First-principles data

crystal	symmetry	case	method	remark	result
platinum	Fm$\bar{3}$m	shear plane (111), shear direction [1$\bar{1}$0], remaining stresses zero	r²SCAN	a lower, probably false magnetic state was set aside; so low a stress is rough, and there may be a later peak; sensitive to the electronic smearing	shear force per unit deformed area at 7% shear strain 1.01 GPa
aluminum nitride	P6$_3$mc	ordered substitutional alloy with Ga occupying 1/8 of the Al sites, hexagonal wurtzite, P3m1-symmetric Al$_7$GaN$_8$ cell with no net charge, shear deformation in the (10$\bar{1}$0)[$\bar{1}$2$\bar{1}$0] system, otherwise stress-free	r²SCAN	-	shear force per unit deformed area at 21% shear strain 19.9 GPa; shear force per unit deformed area at 24.5% shear strain 20.2 GPa; shear force per unit deformed area at 26.2% shear strain 19.8 GPa; shear force per unit deformed area at 28% shear strain 18.9 GPa